Simulation summary

SnI2 in C2/m | r2SCAN+rVV10 | vibrational Helmholtz free energy at 50 K: 10 meV atom⁻¹ | vibrational Helmholtz free energy at 100 K: -1 meV atom⁻¹ | vibrational Helmholtz free energy at 200 K: -40 meV atom⁻¹ | vibrational Helmholtz free energy at 298 K: -91 meV atom⁻¹ | vibrational Helmholtz free energy at 600 K: -293 meV atom⁻¹ | vibrational Helmholtz free energy at 1000 K: -621 meV atom⁻¹
CaMg14CoO16 in P4/mmm | r2SCAN+U | vibrational Helmholtz free energy at 50 K: 71 meV atom⁻¹ | vibrational Helmholtz free energy at 100 K: 70 meV atom⁻¹ | vibrational Helmholtz free energy at 200 K: 65 meV atom⁻¹ | vibrational Helmholtz free energy at 298 K: 54 meV atom⁻¹ | vibrational Helmholtz free energy at 600 K: -17 meV atom⁻¹ | vibrational Helmholtz free energy at 1000 K: -167 meV atom⁻¹
Mg2AsN3 in Cmc21 | r2SCAN | vibrational Helmholtz free energy at 50 K: 82 meV atom⁻¹ | vibrational Helmholtz free energy at 100 K: 81 meV atom⁻¹ | vibrational Helmholtz free energy at 200 K: 76 meV atom⁻¹ | vibrational Helmholtz free energy at 298 K: 64 meV atom⁻¹ | vibrational Helmholtz free energy at 600 K: -4 meV atom⁻¹ | vibrational Helmholtz free energy at 1000 K: -149 meV atom⁻¹
SrRuTeO6 in P312 | r2SCAN | vibrational Helmholtz free energy at 50 K: 67 meV atom⁻¹ | vibrational Helmholtz free energy at 100 K: 65 meV atom⁻¹ | vibrational Helmholtz free energy at 200 K: 55 meV atom⁻¹ | vibrational Helmholtz free energy at 298 K: 38 meV atom⁻¹ | vibrational Helmholtz free energy at 600 K: -50 meV atom⁻¹ | vibrational Helmholtz free energy at 1000 K: -223 meV atom⁻¹
Cr2TiTe4 in C2/m | r2SCAN+rVV10 | vibrational Helmholtz free energy at 50 K: 26 meV atom⁻¹ | vibrational Helmholtz free energy at 100 K: 21 meV atom⁻¹ | vibrational Helmholtz free energy at 200 K: -1 meV atom⁻¹ | vibrational Helmholtz free energy at 298 K: -34 meV atom⁻¹ | vibrational Helmholtz free energy at 600 K: -180 meV atom⁻¹ | vibrational Helmholtz free energy at 1000 K: -434 meV atom⁻¹
Ca3V2Si3O12 in P-1 | r2SCAN+U | vibrational Helmholtz free energy at 50 K: 83 meV atom⁻¹ | vibrational Helmholtz free energy at 100 K: 82 meV atom⁻¹ | vibrational Helmholtz free energy at 200 K: 77 meV atom⁻¹ | vibrational Helmholtz free energy at 298 K: 65 meV atom⁻¹ | vibrational Helmholtz free energy at 600 K: -4 meV atom⁻¹ | vibrational Helmholtz free energy at 1000 K: -149 meV atom⁻¹